Calculated properties

We ran r2SCAN+rVV10 on the band of the Si-O stretch of OH bonded to Si (mixed with the motion of the slab's own bonds; symmetric Si-O stretch of OH bonded to Si; 4 modes per cell) at the reacting site before the step O-H* + HfCl4 → O-HfCl3* + HCl on amorphous SiO2 with 4.1 OH/nm² (computational cell 1.5 nm² in area) (remark: one small patch, and a learned potential made the glass) and found that its mean length of the stretching bonds is 1.619 Å, its Cartesian force constant between the bond's two atoms (along the bond) is 28.3 eV/Å² and its share of the named motion in the band is 49 %. When the band of the antisymmetric Si-C stretch of CH3 bonded to Si (mixed with the rock of CH3 bonded to Si; 2 modes per cell) at the reacting site after the step O-H* + SiMe3(NMe2) → O-SiMe3* + HNMe2 on amorphous Al2O3 with 7.2 OH per nm² (1.1 nm² cell) is calculated with PBEsol (remark: one small patch, and a learned potential made the glass; the product may have lower forms), the mean length of the stretching bonds is 1.877 Å. We ran PBEsol on the band of the antisymmetric C-H stretch of CH2 bonded to C and N (one mode per cell) at the reacting site after the step Si-H* + Hf(NEtMe)4 → Si-Hf(NEtMe)3* + HNEtMe on Si(100)-(2×1):H with one H bonded to each Si of every dimer (computational cell 1.2 nm² in area) (remark: the product may have lower forms) and found that its mean length of the stretching bonds is 1.115 Å. We ran rev-vdW-DF2 on the band of the N-H stretch of weakly hydrogen-bonded NH bonded to two Si (one mode per cell) at the reacting site before the step N-MoF5* + NH3 → N-MoF4(NH2)* + HF (earlier: MoF6 binds at N-H and loses F as HF; one surface proton had also moved) on NH2/NH-terminated β-Si3N4(0001) (6.0 NH2 nm⁻², 6.0 NH nm⁻²) (computational cell 1.5 nm² in area) and found that its mean length of the stretching bonds is 1.034 Å. We ran rev-vdW-DF2 on the band of the antisymmetric Ge-H stretch of GeH3 bonded to Ge (2 modes per cell) at the reacting site before the step GeH3* → GeH* + H2(g) (at the two atoms of one dimer (Ge-GeH3 and Ge-H)) on Ge(001)-(2×1) surface terminated with hydrogen except at the reaction site (computational cell 2.6 nm² in area) and found that its mean length of the stretching bonds is 1.542 Å.